HCOOH* → HCO* + OH* on Pt(111)
functional: rev-vdW-DF2
remark: this method missed its lab check
activation energy from the adsorbed reactant: 0.82 eV
transition-state energy relative to the gas-phase reactant: 0.21 eV

C₆H₆* dissociation to cyclo[CCHCHCHCHCH]* and H* over Rh(100)
functional: rev-vdW-DF2
remark: this method missed its lab check
activation energy from the adsorbed reactant: 1.38 eV
transition-state energy relative to the gas-phase reactant: -1.53 eV

the reaction Ru(Me-amd)2(CO)2* → Ru(Me-amd)2(CO)* + CO* on Ru(0001) precovered with 13.2 Al per nm², 1.59 nm² cell, Me-amd: N,N'-dimethylacetamidinate
functional: optB88-vdW//rev-vdW-DF2
remark: the same calculation in rev-vdW-DF2 missed its lab check on clean surfaces' barriers; the surface itself rearranges; the search may have missed a lower arrangement of the layer
activation energy from the adsorbed reactant: 1.57 eV
transition-state energy relative to the gas-phase reactant: -0.46 eV

reaction Mo(CH3NCH2)(N(CH3)2)3* → Mo(N(CH3)2)3* + CH3NCH2* on Mo/Si-terminated tetragonal MoSi2(110)
functional: rev-vdW-DF2
remark: this method missed its lab check
activation energy from the adsorbed reactant: 1.00 eV

reaction Ir(EtCp)(chd)* → Ir(cyclo[C(CHCH3)CHCHCHCH])(chd)* + H* on Ir(211) precovered with 7.7 CO per nm², 1.82 nm² cell, chd: 1,3-cyclohexadiene
functional: optB88-vdW//rev-vdW-DF2
remark: the same calculation in rev-vdW-DF2 missed its lab check on clean surfaces' barriers; an adsorbate's ring lies on the surface, and has nearly left its metal; the barrier may be far too high, as the path may not begin at the reactant's lowest pose
activation energy from the adsorbed reactant: 1.63 eV

Al(C₂H₅)₃Cl* → Al(C₂H₅)₃* + Cl* on Al/Cu-terminated θ-CuAl₂(101)
functional: optB88-vdW//rev-vdW-DF2
remark: the same calculation in rev-vdW-DF2 missed its lab check; only an estimate, as no saddle converged
activation energy from the adsorbed reactant: 0.26 eV

surface reaction CH₃CNCH₃_ads → CH₃CNCH₂_ads + H_ads on NiSi(010) terminated by both Ni and Si atoms (axis convention b < a < c)
functional: r2SCAN+rVV10//rev-vdW-DF2
remark: the same calculation in rev-vdW-DF2 missed its lab check
activation energy from the adsorbed reactant: 0.86 eV

surface reaction MoBr₄_ads → MoBr₃_ads + Br_ads on Mo(110) with 3.6 × 10¹⁴ cm⁻² of preadsorbed C₂H₅, 1.12 nm² cell
functional: rev-vdW-DF2
remark: this method missed its lab check on clean surfaces' barriers; an adsorbed state may be short-lived; the saddle has no imaginary mode on a rigid slab; an earlier saddle may be higher; further bonds break past the saddle
activation energy from the adsorbed reactant: 0.28 eV

reaction SiIN(C(CH3)(NCH3))(CH3)* → Me-amd* + SiI* on Sc/Si-terminated ScSi(010) (axes c < a < b), Me-amd: N,N'-dimethylacetamidinate
functional: RPBE//rev-vdW-DF2
remark: the path may rise further; the barrier may be far too high, as the path may not begin at the reactant's lowest pose; only an estimate, as no saddle converged; further bonds break past the saddle
activation energy from the adsorbed reactant: 1.29 eV

W(CO)₄* → W(CO)₃* + CO* on W(110)
functional: rev-vdW-DF2
remark: this method missed its lab check; a ligand is bound by another atom than usual
activation energy from the adsorbed reactant: 0.94 eV

the reaction Ni(CH2CHCH2)2* → Ni(CH2CHCH2)(CH2CHCH)* + H* on Ni-terminated δ-Ni2Si(100) (axes b < a < c) precovered with 7.6 H per nm², 1.05 nm² cell
functional: RPBE//rev-vdW-DF2
remark: the layer rearranges into a higher form than its reference, and a lower one may exist
activation energy from the adsorbed reactant: 1.01 eV
transition-state energy relative to the gas-phase reactant: 0.31 eV

the reaction Al(C2H5)(CH3)* → Al(C2H5)* + CH3* on Al-terminated D023-ZrAl3(110)
functional: r2SCAN+rVV10//rev-vdW-DF2
remark: the same calculation in rev-vdW-DF2 missed its lab check; the top lies below the separated reactants or products
activation energy from the adsorbed reactant: -0.04 eV

reaction AlI3* → AlI2* + I* on Al-terminated γ-TiAl(110) precovered with 17.5 F per nm², 1.37 nm² cell
functional: rev-vdW-DF2
remark: this method missed its lab check on clean surfaces' barriers; the surface itself rearranges; the layer rearranges into a higher form than its reference, and a lower one may exist; it may split as it lands; the layer has a lower arrangement that the search missed; the layer rearranges into a lower form than its reference; the search may have missed a lower arrangement of the layer; may include a further rebuilding of the surface; the path may rise further; only an estimate, as no saddle converged
activation energy from the adsorbed reactant: 0.38 eV

reaction Ru(acac)3* → Ru(CH3C(O)CHC(CH2)O)(acac)2* + H* on Al/Ru-terminated RuAl(110), acac: acetylacetonate
functional: rev-vdW-DF2
remark: this method missed its lab check; the barrier may be far too high, as the path may not begin at the reactant's lowest pose
activation energy from the adsorbed reactant: 0.32 eV
transition-state energy relative to the gas-phase reactant: -3.67 eV

elementary step HfNI₂* → HfNI* + I* at the Hf/N-terminated (100) surface of HfN
functional: r2SCAN+rVV10//rev-vdW-DF2
remark: the same calculation in rev-vdW-DF2 missed its lab check
activation energy from the adsorbed reactant: 0.61 eV

reaction TiCp2* → Ti(Cp)* + (Cp)* on Si/Ti-terminated Ti5Si3(0001)
functional: r2SCAN+rVV10//rev-vdW-DF2
remark: the same calculation in rev-vdW-DF2 missed its lab check; run without spin, with rev-vdW-DF2's change with spin added; the program warned about an electronic state
activation energy from the adsorbed reactant: 0.68 eV

reaction AlCl* → Al* + Cl* on Al/Cu-terminated η2-CuAl(001) (axes b < c < a)
functional: RPBE//rev-vdW-DF2
activation energy from the adsorbed reactant: 0.31 eV
transition-state energy relative to the gas-phase reactant: -1.11 eV

Al(N(CH₃)₂)2(EtCp)(a) → Al(N(CH₃)₂)(EtCp)(a) + N(CH₃)₂(a) on aluminum-terminated NiAl(100)
functional: optB88-vdW//rev-vdW-DF2
remark: the same calculation in rev-vdW-DF2 missed its lab check; an adsorbate's ring lies on the surface, and has nearly left its metal
activation energy from the adsorbed reactant: 0.87 eV

splitting of adsorbed SiH₂N(CH₃)₂ into adsorbed SiHN(CH₃)₂ and one hydrogen adatom on the silicon-terminated (210) face of HfSi (axis lengths b < c < a)
functional: r2SCAN+rVV10//rev-vdW-DF2
remark: the same calculation in rev-vdW-DF2 missed its lab check
activation energy from the adsorbed reactant: 0.35 eV

reaction CO* → C* + O* on Si-terminated ZrSi2(021) (axes c < a < b)
functional: rev-vdW-DF2
remark: this method missed its lab check
activation energy from the adsorbed reactant: 0.90 eV
transition-state energy relative to the gas-phase reactant: -0.23 eV

dissociation of adsorbed SiH₂I₂ into SiHI₂* and H* on Si-terminated NbSi₂(101̄2) bearing 7.8 CH₃ per nm², 1.53 nm² cell
functional: optB88-vdW//rev-vdW-DF2
remark: the same calculation in rev-vdW-DF2 missed its lab check on clean surfaces' barriers; the surface itself rearranges; an adsorbed state may be short-lived; it may split as it lands; the layer rearranges into a higher form than its reference, and a lower one may exist; may include a further rebuilding of the surface
activation energy from the adsorbed reactant: 1.32 eV

the reaction cyclo[CH(SiI3)CHCHCHCH]* → cyclo[CH(SiI2)CHCHCHCH]* + I* on Co/Si-terminated CoSi2(110)
functional: r2SCAN+rVV10//rev-vdW-DF2
remark: the same calculation in rev-vdW-DF2 missed its lab check; DFT didn't follow the whole path
activation energy from the adsorbed reactant: 0.49 eV
transition-state energy relative to the gas-phase reactant: -1.54 eV

SiH₃N(CH₃)₂* ⟶ SiH₂N(CH₃)₂* + H* on a 15.8 nm⁻² Si-precovered, Si-terminated PtSi(011) surface (b < a < c), 1.58 nm² cell
functional: optB88-vdW//rev-vdW-DF2
remark: the same calculation in rev-vdW-DF2 missed its lab check on clean surfaces' barriers; the surface itself rearranges; the search may have missed a lower arrangement of the layer
activation energy from the adsorbed reactant: 0.80 eV
transition-state energy relative to the gas-phase reactant: -0.40 eV

reaction CoO(Cp)* → Co(Cp)* + O* on Co(0001)
functional: optB88-vdW//rev-vdW-DF2
remark: the same calculation in rev-vdW-DF2 missed its lab check
activation energy from the adsorbed reactant: 0.43 eV